Computed values

crystal; system; method; remark; result
the gas-phase dissociative ionization e⁻ + Ru(dmbd)(CO) → Ru(dmbd) + CO⁺ + 2 e⁻; dmbd: 2,3-dimethylbutadiene; PBE0-D3(BJ)//ωB97X-D3(BJ); not checked against measurements; thermochemical threshold energy at 0 K 16.41 eV
TiN(100) (clean surface); "MoCl5 adsorbed on a full inhibitor layer of benzotriazole (bound by benzotriazole → C6H4N3* + ½ H2; 5.0 per nm²), A = 1.78 nm², P = 10 Pa"; transition-state theory on r2SCAN+rVV10; "not checked against measurements; its electronic state is in doubt; the adsorbed precursor is ionized, so this holds only at about one per cell; with estimated vibrations"; log10 of the equilibrium fractional coverage by the intact molecule, ignoring reactions (400 °C) -4.5
a-SiO2 in the dried state (surface concentration of free OH: 1.4/nm²) with Si sites that are strained and exposed; "MoO2Cl2 adsorbed on a full inhibitor layer of aniline (bound by aniline → C6H6N* + H*; 1.4 per nm²), less one molecule per cell,, A = 1.45 nm², P = 10 Pa"; transition-state theory on r2SCAN+rVV10; "not checked against measurements; one patch of a glass that a learned potential made; the slab has a lower form; with estimated vibrations"; log10 of the equilibrium fractional coverage by the intact molecule, ignoring reactions (400 °C) -7.8
transition state for formation of Ir(SiH3)(CO)4 and SiH4 from IrH(CO)4 and Si2H6 by homogeneous vapor-phase silylation; on the singlet potential energy surface; ωB97X-D3(BJ); -; "Ir-H distance (breaking bond) 1.68 Å; Ir-H Mayer bond order (breaking bond) 0.48; Si-Si distance (breaking bond) 2.55 Å; Si-Si Mayer bond order (breaking bond) 0.70; Ir-Si distance (forming bond) 2.51 Å; Ir-Si Mayer bond order (forming bond) 0.50"